Crystal; Symmetry; System; Functional; Remark; Result
pristine (-111) facet of m-HfO2; -; Cl atom (bonded to 2 Hf of the surface) of reacted GeCl4 (split into Cl3Ge (on Hf and O) and Cl (on Hf)), surface concentration Γ = 0.76 nm⁻²; HSE06 ΔSCF on r2SCAN+rVV10 geometries; "not checked against measurements; other products may be lower"; Cl 2p3/2 XPS chemical shift referenced to the Cl atom bonded to Ge in the free GeCl4 molecule -3.03 eV
amorphous In-Zn oxide (In:Zn = 1:2); -; In atom (bonded to 6 O at 2.10 to 2.28 Å), defect-free, quenched sample 5; HSE06 on r2SCAN geometries; "such values missed their lab check, which had only other elements; a learned potential made the glass; the sign means little, as η is near 1"; ¹¹⁵In C_Q 118 MHz
amorphous 3:2:1 indium-gallium-zinc oxide; -; "In atom (bonded to 6 O; 3.69 Å from the defect) at an O vacancy (charge 0; the missing O was bonded to 2 In, 1 Ga and 1 Zn; nearest metals In at 1.7 Å, Ga at 1.8 Å, Zn at 2.2 Å, In at 2.4 Å and In at 3.4 Å)"; LAK on r2SCAN geometries; "such values missed their lab check, which had only other elements; a learned potential made the glass"; ¹¹⁵In C_Q 265 MHz
alpha-SnO; No. 129; defect pair of a N-on-O substitution and H in an interstitial position (N_O–H_i), defect charge of 0; r2SCAN; such values missed their lab check, which had only other elements; "Sn 3d binding energy shift relative to defect-free bulk in the initial-state approximation (single atom 2.2 Å from the defect centre) -0.19 eV; Sn 3d binding energy shift relative to defect-free bulk in the initial-state approximation (single atom 2.4 Å from the defect centre) -0.13 eV; initial-state Sn 3d core-level binding-energy shift relative to the perfect crystal (single atom 2.5 Å from the defect center, lower value of the 2 inequivalent sites at that distance) -0.13 eV; Sn 3d BE shift vs. defect-free bulk in the initial-state approximation (single atom 2.5 Å from the defect centre, higher-valued of 2 environments at this distance) 0.27 eV; initial-state E_B(defective) − E_B(pristine) for Sn 3d, averaged over 2 atoms 3.7 Å from the defect center 0.03 eV"
Mg1 O1; No. 225; N-on-O substitution (N_O), spin-polarized, total moment 1 μB at charge state +2 and 2 μB at charge state +1; HISS; one charge is never the lowest (negative U); "ΔQ (+2/+1) 4.85 amu^½ Å; largest single-atom relaxation between charge states +2 and +1 0.78 angstrom"
ordered In0.25Al0.75As; No. 215; Gd-on-In substitution (Gd_In), ordered structure, atoms exchanged with the bulk elements; HSE06; "the guest's 4f shell is frozen; not checked against measurements"; "midgap formation energy -0.72 eV; stable charge state q at midgap E_F 0.00 e; formation energy at the VBM for charge state 0 -0.72 eV"
reaction cyclo[CH(Si)CHCHCHCH]* → (Cp)* + Si* on Mo/Si-terminated tetragonal MoSi2(110); -; -; rev-vdW-DF2; this method missed its lab check; activation barrier relative to the adsorbed reactant 0.33 eV
Co1 Si1; No. 198; C atoms dispersed at random in the lattice interstices, 6.2 per 100 host sites, ferromagnetic initial configuration; PBEsol; "the interstitials may not be on their most stable site; a cell changed shape, which a film might not allow; not fully relaxed"; "estimated relative weight of Co states in the Fermi-level PDOS 90 %; estimated relative weight of Si states in the Fermi-level PDOS 7 %; estimated relative weight of C states in the Fermi-level PDOS 3 %"
first transition state in the aqueous oxidation of the Si-Si bond of SiH3-SiH3 (a cluster model of silicon) by H2O2 with HCl; -; "3 further explicit waters, etchant at 1 mol/L, its parts already together, multistep oxidation; at this point: Si-O forms"; B3LYP-D4/C-PCM; the vibrations don't confirm a saddle; "silicon–silicon separation along the bond to the leaving group 2.345 angstrom; magnitude of the imaginary frequency ν‡ 27 cm⁻¹; bond-forming Si–O distance 2.237 angstrom; angle between the forming bond and the leaving-group bond 82 deg"
amorphous 1:4:1 indium-gallium-zinc oxide; -; "O atom (bonded to 3 Ga; 3.15 Å from the defect) at an O vacancy (charge +2; the missing O was bonded to 2 In and 1 Ga; nearest metals In at 2.3 Å, Ga at 2.7 Å, In at 2.8 Å, Ga at 3.1 Å and Ga at 3.3 Å)"; LAK on r2SCAN geometries; "such values missed their lab check; a learned potential made the glass"; ¹⁷O quadrupolar coupling constant C_Q 5.78 MHz
bare Rh(111); -; band of the antisymmetric C-H stretch of CH3 bonded to N (2 modes per cell) at the reacting site before the step NMe2* + H* → HNMe2 (earlier: HNMe2 dissociates at a bond to H), 1.0 nm² cell; r2SCAN+rVV10; such values missed their lab check in r2SCAN+rVV10; "intensity-weighted mean harmonic frequency 3047 cm⁻¹; anharmonic vibrational frequency in the Morse approximation 2899 cm⁻¹; ω_harm (D in place of H) 2259 cm⁻¹"
reaction Ru(acac)2(CO)2* → Ru(acac)2(CO)* + CO* on Al-terminated RuAl(100) precovered with 2.5 CH3 per nm²; -; 1.61 nm² cell, acac: acetylacetonate; RPBE//rev-vdW-DF2; any barrier to entering the layer is left out; E_TS relative to the gas-phase reactant -0.62 eV
a 4-atom Ni cluster on bare CoSi2(111), ending in a Si-Co-Si trilayer; -; lowest heaped or upright form; r2SCAN+rVV10; -; "shortest Ni-Ni internuclear distance in the cluster 2.31 angstrom; min. distance to a surface cobalt atom 2.33 angstrom; overall charge state of the cluster from Bader charge analysis 0.02 e; Hirshfeld-partitioned net spin moment on the supported cluster 3.5 μ_B; cluster–support adhesion energy, E_adh (gas-phase cluster fixed in the adsorbed geometry as reference, positive for binding) 8.75 eV"
non-crystalline SiO2 with Si-CH3 groups at 4.1 per nm²; -; one impact of a neutral 25 eV H atom, incident along the normal, on a line that passes 0.98 Å from H 1.2 Å above the top and 1.54 Å from H 1.4 Å above the top, slab at 0 K, at the moment of the greatest force on the projectile; r2SCAN molecular dynamics; "the slab is thin for this impact; one trajectory, not a mean; a learned potential made the glass"; depth of the projectile relative to the highest host atom (positive below, negative above) 7.70 angstrom
Pca2₁ Hf0.5Zr0.5O2 with 3.12% Sc on cation sites and 1.56% H on anion sites; -; mechanically free, single Zr16Hf15ScO63H SQS, monodomain, long axis as 1, polarization as 3, sign of P taken from the fluorite reference; r2SCAN; not checked against measurements; "piezoelectric strain constant d33 -1.6 pm/V; piezoelectric strain constant d31 -3.5 pm/V; piezoelectric strain constant d32 -2.3 pm/V; piezoelectric strain constant d15 -3.4 pm/V; piezoelectric strain constant d24 7.2 pm/V; effective piezoelectric coefficient d33,f of a clamped film along c -3.28 pm/V"
F-43m InSb containing 4.5×10²⁰ cm⁻³ of Sn_Sb defects (3.12% of Sb sites); -; periodic dopants (q = 0), undoped r2SCAN+rVV10 cell; r2SCAN; not checked against measurements; "average linear lattice strain if the cell were allowed to relax -0.004 %; solute lattice expansion coefficient (linear strain per solute number density) -0.08 Å^3; calculated lattice-strain contribution to the doping-induced band gap change 0.001 eV"